First-principles data

| crystal | symmetry | case | method | remark | result |
|---|---|---|---|---|---|
| surface reaction SiH$_3$Cl* → SiH$_3$* + Cl* on silicon-terminated Mo$_3$Si(110) precovered with 3.7 N(CH$_3$)$_2$/nm² | - | 1.35 nm² cell | r2SCAN+rVV10//rev-vdW-DF2 | the same calculation in rev-vdW-DF2 missed its lab check on clean surfaces' barriers; the layer rearranges into a higher form than its reference, and a lower one may exist; the search may have missed a lower arrangement of the layer | reverse activation energy relative to the separately adsorbed products 0.08 eV; apparent activation barrier, referenced to the gas-phase reactant -1.01 eV; transition-state destabilisation relative to the clean surface, both energies referenced to the gas (positive = less stable) 0.45 eV |
| amorphous indium gallium oxide with an atomic In:Ga ratio of 1:1 | - | O atom (bonded to 4 Ga; 3.18 Å from the defect) at an O vacancy (charge +2; the missing O was bonded to 1 In and 2 Ga; nearest metals In at 2.4 Å, Ga at 2.9 Å, In at 3.3 Å, Ga at 3.4 Å and Ga at 3.5 Å) | r²SCAN | not checked against measurements; a learned potential made the glass; includes a lasting rearrangement of the glass; without the cell's charged background, about 0.2 eV higher per unit of positive charge; with the core hole its sign may differ | O 1s binding energy shift in the initial-state approximation, relative to the O mean in the pristine film 0.31 eV; O 1s binding energy shift in the initial-state approximation, relative to the same atom without the defect -0.25 eV |
| reaction AlH3(N(CH3)3)* → AlH2(N(CH3)3)* + H* on Al-terminated θ-CuAl2(001) precovered with 2.2 Me-amd per nm² | - | 1.83 nm² cell, Me-amd: N,N'-dimethylacetamidinate | RPBE//rev-vdW-DF2 | the layer has a lower arrangement that the search missed; the layer rearranges into a higher form than its reference, and a lower one may exist; the reactant is unbound in this method, so this means little | E$_a$ from the adsorbed reactant 0.44 eV |
| solid Au(C9H18N2)(hmds) (C9H18N2 has SMILES CC(C)N1[C-]=[N+](C(C)C)CC1) | - | molecular crystal, space group C2/c, 2 formula units per primitive cell | PBE0-D4//rev-vdW-DF2 | the same calculation in rev-vdW-DF2 missed its lab check on differences between like compounds; melting and decomposition are ignored; this method overstates metal-organics' vapor pressures, on average over tenfold | log10(p$_{vap}$/Pa) at 25 °C -3.0; log10(p$_{vap}$/Pa) at 125 °C 2.5; log10(p$_{vap}$/Pa) at 175 °C 4.4; log10(p$_{vap}$/Pa) at 225 °C 5.8; equilibrium sublimation temperature at p = 1 Torr 388 K |
| P21/c monoclinic phase of HfO$_2$ with Y dopants on 6.25% of cation sites and Mo co-dopants on 3.12% | - | stress-free, one quasi-random Hf29Y2MoO64 cell | HSE06 | not checked against measurements | theoretical band gap (counting any defect levels) 3.21 eV |
| non-crystalline In–Ga–Zn oxide with [In]:[Ga]:[Zn] = 2:1:3 | - | Zn atom (bonded to 4 O; 2.99 Å from the defect) at an O vacancy holding two H (charge +2; as one H on metal and a hydroxyl; the missing O was bonded to 3 In and 1 Zn; nearest metals In at 2.0 Å, Zn at 2.3 Å, In at 2.4 Å, In at 2.8 Å and Zn at 2.8 Å) | r²SCAN | such values missed their lab check; a learned potential made the glass | zinc-67 quadrupolar coupling C_Q 27.6 MHz; EFG asymmetry parameter η 0.48 |
| TiSi (titanium monosilicide) | #62 | iridium-on-titanium substitution, rich limits set by the pure elements or spontaneous vacancies, ignoring other compounds | PBEsol on r2SCAN geometries | not checked against measurements | Ir impurity formation energy in the Ti-rich limit, referenced to bulk Ir 1.79 eV; Ir impurity formation energy in the Si-rich limit, referenced to bulk Ir 0.08 eV |
| wurtzite GaN | P63mc | In on Ga's site next to Mg on Ga's site, charge -1 | r²SCAN | - | Bader effective charge of an individual N atom at a distance of 3.6 Å from the defect center -1.61 e; Bader effective charge of an individual Ga atom at a distance of 3.9 Å from the defect center 1.60 e; average partial charge from Bader analysis of 2 gallium atoms 4.2 Å away from the defect center 1.61 e; average partial charge from Bader analysis of 2 gallium atoms 4.5 Å away from the defect center 1.61 e; Bader effective charge of an individual N atom at a distance of 4.6 Å from the defect center -1.62 e |